Formula  Symmetry  Functional  Remark  Hole mass (harmonic mean over directions) [m_e]
CaPbTi2O6  P4/mmm  DFT (PBEsol)  doubtful  1.361